Computed values

tetragonal GeO2, complex formed by a silicon dopant on a germanium site and a gallium dopant on a germanium site, -1 charge state, C_2v configuration / r2SCAN meta-GGA / average Si–O bond length over 4 bonds to the defect Si 1.780 Å / net μ_spin 0 μB